Sr3NiO4 in Pnma, no. 62
functional: r2SCAN+rVV10
G-modulus: 45 GPa
E: 118 GPa

Ca2PtInGaAs3 in P-6m2, (11-20) surface
functional: r2SCAN+rVV10
workfunction: 4.2 eV

Na5Mg3SbN in P4mm, no. 99, wavelength: 800, thickness: 10
functional: r2SCAN, for the best-conducting or the mean polarisation
remark: above a zero of ε1 at 2.10 eV that is too damped to count
first plasmon energy E_p (best-conducting or mean polarisation): 10.09 eV

Sm2B4O9 in P-1, no. 2
functional: DFT-r2SCAN
K_0: 159 GPa

HBO2(10-1) slab in P21, no. 4
functional: DFT-r2SCAN
VBM depth below vacuum: 8.5 eV

HfZrN2 in P4/mmm, spin-orbit: if heavy
functional: Ziman's formula (on r2SCAN's electron-phonon coupling, with PBEsol's spin-orbit correction)
relative increase in electron-phonon resistivity with temperature at 300 K in r²SCAN (spin-orbit correction included, if any): 0.411 % per K

Mn2GaGe2N5 in C222, temperature: 300
functional: Boltzmann equation in r2SCAN
mean relative phonon linewidth at 300 K (BTE, r2SCAN): 0.50 %
wave-like tunneling fraction of the lattice thermal conductivity at 300 K from the Boltzmann transport equation with r2SCAN: 0.68 %

YPtAs in F-43m, no. 216, temperature: 300
functional: Boltzmann equation in PET-MAD, on a structure that the potential relaxed and DFT didn't
off-diagonal fraction κ_OD/κ_L at 300 K (phonon Boltzmann transport, MLFF): 5.32 %
relative contribution of four-phonon processes to the scattering of heat-carrying modes at 300 K, from the Boltzmann transport equation with a machine-learned potential: 29.2 %
cutoff MFP giving half of the total lattice thermal conductivity at 300 K by the BTE with a machine-learned force field: 63.6 nm
lattice thermal conductivity κ_a at 300 K (Boltzmann transport, ML potential): 1.39 W m-1 K-1
b-axis lattice thermal conductivity at 300 K (machine-learned interatomic potential, phonon BTE): 1.39 W m-1 K-1
lattice thermal conductivity along [001] at 300 K obtained by solving the BTE with MLIP force constants: 1.39 W m-1 K-1

NH4F in P63mc
functional: DFT-HSE06
calculated direct band gap: 8.04 eV

Ag2Cr2O7 in P-1, no. 2
functional: DFT-HSE06
remark: relaxed again to an a axis 26% longer than its try's
HSE06 maximum zone-center phonon frequency without the non-analytical term correction: 1009 cm⁻¹
HSE06 integrated intensity of the strongest infrared band: 3352 km/mol per formula unit
ΣI_IR/V (all modes, HSE06): 39.98 km/mol per Å³
fraction of the total IR intensity in the strongest line (HSE06): 46 %
HSE06 frequency of the most intense IR mode: 825 cm⁻¹

NaMgBi in P4/nmm, no. 129, temperature: 300
functional: r2SCAN+rVV10
r2SCAN-BTE phonon thermal conductivity at 300 K, maximised over all directions: 2.91 W m-1 K-1
r2SCAN-BTE orientationally averaged lattice thermal conductivity at 300 K in the isotopically pure limit: 2.58 W m-1 K-1
four-phonon contribution to the total scattering rate of heat-carrying phonons at 300 K (BTE, r2SCAN): 12.8 %
MFP below which phonons contribute 50% of κ_lat at 300 K (r²SCAN, BTE): 44.5 nm
lattice thermal conductivity along the a axis at 300 K from the Boltzmann transport equation with r2SCAN: 2.91 W m-1 K-1
phonon thermal conductivity along b at 300 K from r²SCAN Boltzmann transport calculations: 2.91 W m-1 K-1

BaCu2As4 in I4/mmm, no. 139
functional: r2SCAN+rVV10
magnetic moment: 0.0 μB/atom